Computed values

| crystal | space group | system | theory | remark | result |
|---|---|---|---|---|---|
| ZrTaSeTe3 | P3m1 | neutral Te vacancy (site 1 of 3), 24-atom cell, from the pure elements | r2SCAN+rVV10 | - | defect formation energy 1.79 eV |
| Ta2Co3Al3 | P-4m2 | - | DFT (PBEsol) | - | lattice constant a 3.728 Å; lattice constant c 7.741 Å |
| Ca2RuZn3 | R-3m | Zr substituting for Ca, 1 in 8 | r2SCAN meta-GGA | - | substitution energy -0.03 eV |
| Ba<sub>3</sub>Sr<sub>4</sub> | I4/mmm | (101)-oriented surface, film 14.2 angstroms in thickness | DFT (PBEsol) | - | density of states within about 0.2 eV of the Fermi level 1.472 states/eV per atom |
| W<sub>2</sub>CrSe<sub>4</sub>Te<sub>2</sub> | P3m1 | neutral Te<sub>W</sub> (site 2 of 2), 36-atom simulation cell | r2SCAN+rVV10 | doubtful | mean outward shift of the defect site's first shell of neighbours 0.157 Å; largest shift of a host atom 0.251 Å |
| MgCuZn<sub>2</sub>Se<sub>4</sub> | I-42m | (100)-oriented surface, film 11.2 angstroms in thickness | r2SCAN+D3(BJ) | - | calculated smallest direct gap 1.569 eV |
| ScIn<sub>2</sub>N<sub>3</sub> | Immm | neutral V<sub>In</sub>, 30-atom simulation cell | r2SCAN meta-GGA | - | mean outward shift of the defect site's first shell of neighbours 0.140 Å; largest shift of a host atom 0.150 Å |
| Sr<sub>2</sub>OPo | P4/nmm | (100)-oriented surface, film 9.6 angstroms in thickness | r2SCAN+D3(BJ) | doubtful: it includes the strain energy of another functional's geometry | surface energy 0.76 J/m2 |
| PtAu<sub>4</sub> | I4/m | - | DFT (PBEsol) | - | volume 16.6 Å³/atom |
| MnFeAl<sub>2</sub> | Fm-3m | - | r2SCAN+rVV10 | - | density of states within about 0.4 eV of the Fermi level 0.688 states/eV per atom; spin polarisation near the Fermi level -53.47 %; largest spin moment on one atom 3.400 μB |
| CaAsSe<sub>3</sub> | P1 | Cl<sub>Se</sub> (site 4 of 6), substituted fraction x = 1/18 | r2SCAN meta-GGA | - | lattice constant a 5.929 Å; lattice constant b 6.008 Å; lattice constant c 8.199 Å; change in volume per atom -0.166 % |
| Co<sub>2</sub>Al | Cmmm | (100)-oriented surface, film 8.0 angstroms in thickness | DFT (PBEsol) | - | density of states within about 0.2 eV of the Fermi level 1.085 states/eV per atom; spin polarisation near the Fermi level -56.00 %; largest spin moment on one atom 1.783 μB |
| AgCdHgAlTe4 | I-4 | - | MS2 | doubtful: it includes the strain energy of another functional's geometry | energy of mixing from AgHg2AlTe4 and AgCd2AlTe4 in the I-42m structure 0.689 meV/atom |
| ZrMoSi4C6 | Pmm2 | neutral Zr vacancy, 48-atom cell | r2SCAN+SOC | - | density of states within about 0.4 eV of the Fermi level 0.182 states/eV per atom |
| Ca2Cu4SiGe | P-3m1 | Zn substituting for Cu (next to 3 Cu and 3 Si), 1 in 16 | DFT (PBEsol) | - | density of states within about 0.4 eV of the Fermi level 0.378 states/eV per atom |
| Ru<sub>2</sub>Al<sub>3</sub> | I4/mmm | Cd<sub>Ru</sub>, substituted fraction x = 1/10 | vdW-DF3-opt1 | - | density of states within about 0.4 eV of the Fermi level 0.285 states/eV per atom |